Within r²SCAN, the (100) facet of Nb3S5 in P1 (S-terminated, with NbS, S, S, Nb and Nb beneath and, on the other side, Nb-terminated, with S, S, NbS, S and NbS beneath) is found to have a mean surface energy of 0.94 J/m² and a mean tensile surface stress averaged over directions of 0.8 N/m.
Substitutional S on the As site in Ti2Ir2BiAs in Pm (1b position, fractional coordinates 0.12, 0.5, 0.88, optimal growth conditions for forming the defect) was studied in r2SCAN with HSE06 band edges (remark: further charges may be stable), where its formation energy with Fermi level in mid gap equals 2.18 eV.